| Formula | Space group | System | lab value | Functional | Result |
|---|---|---|---|---|---|
| MgSe (magnesium selenide) | R-3m, No. 166 | - | MgSe (zinc blende, F-43m): band gap = 4.05 eV (300 K) | HSE06 | theoretical band-gap energy 3.34 eV |
| Cu3 Mg1 Y2 | P-3m1, No. 164 | - | - | r²SCAN | EFG Vzz (Mg) -0.09 ×10²¹ V/m²; EFG asymmetry (Mg) 0.00; absolute value of eQV_zz/h at the magnesium nucleus 0.424 MHz; highest zero-field quadrupole resonance frequency of the Mg nuclei 0.127 MHz |
| Ru1 Zn5 | Immm, No. 71 | - | - | r²SCAN | 4d-projected electron count per Ru site in the occupied bands 8.1; DOS-weighted average of E − EF over occupied Ru 4d states -2.09 eV; 3d-projected electron count per Zn site in the occupied bands 10; DOS-weighted average of E − EF over occupied Zn 3d states -7.79 eV |
| RuIrGaAl | F-43m | 99Ru Mössbauer spectrum | - | r²SCAN | isomer shift at Ru nuclei with respect to a metallic Ru absorber -0.58 mm/s; eQV_zz(Ru) 0.00 mm/s |
| Ga2 Ni3 V1 | P4/mmm, No. 123 | - | - | r²SCAN | C_abs/V of a small sphere in water (400–700 nm) 15 μm²/μm³; C_abs/V of a small sphere in water (700–1350 nm) 6.5 μm²/μm³ |
| Al3 Hf1 Ni1 Rh2 Zr2 | Amm2, No. 38 | - | - | r²SCAN | NN Ni–Al separation 2.44 angstrom; NN Rh–Al separation 2.71 angstrom; NN Hf–Rh separation 2.74 angstrom; NN Zr–Rh separation 2.76 angstrom |
| Cu4 Ge4 Hf3 | Immm, No. 71 | - | - | r²SCAN | R(450 nm) 50 %; R(550 nm) 49 %; R(633 nm) 46 %; R(650 nm) 46 % |
| Ba9In3O2 | P-3m1 | - | - | r²SCAN | theoretical band-gap energy 0.00 eV |